compound & symmetry & theory & Curie temperature [K] & mean-field estimate of the ordering temperature [K] & Θ$_{CW}$ [K] & magnon band width [meV] & magnon stiffness constant D [meV Å²] & exchange stiffness constant [pJ/m] \\
\hline
MoInO$_{4}$ & Cmmm & r²SCAN+U & 12 & 76 & 76 & 100 & 15 & 0.08 \\